First-principles data

At the PBEsol ΔSCF on r²SCAN+rVV10 geometries level, a surface O atom (bonded to 2 Si, and to Al of the adsorbate; 1.0 Å below the adsorbate-free surface's top heavy atom) beside intact adsorbed AlMe2(OiPr) on amorphous SiO2 with 4.1 OH groups/nm² (coverage 0.69 per nm²) (remark: its lab check passed, but had no case like this; one small patch, and a learned potential made the glass; the surface is metastable, as it has a lower form; at best metastable, as a reacted form is lower) shows an O 1s core ionization energy (relative to the vacuum level of the surface with no adsorbate, calibrated using one experimental peak) of 537.71 eV and a XPS chemical shift of O 1s from the substrate component of -0.45 eV.

At the HSE06 ΔSCF on r²SCAN+rVV10 geometries level, a surface O atom (bonded to 3 Hf; 3.9 Å below the adsorbate-free surface's top heavy atom) beside intact adsorbed Zr(NMe2)4 on amorphous HfO2 with 6.7 OH groups/nm² (coverage 0.84 per nm²) (remark: its lab check passed, but had no case like this; one small patch, and a learned potential made the glass; at best metastable, as a reacted form is lower; a bond of the surface opens) shows an O 1s core ionization energy (relative to the vacuum level of the surface with no adsorbate, calibrated using one experimental peak) of 534.27 eV and a XPS chemical shift of O 1s from the substrate component of -0.08 eV.